DFT results

When BaLi2MgO8P2 (P-3, trigonal) is calculated with r²SCAN (remark: doubtful), the direction-averaged hole mass mh (harmonic mean) is 3.175 m0.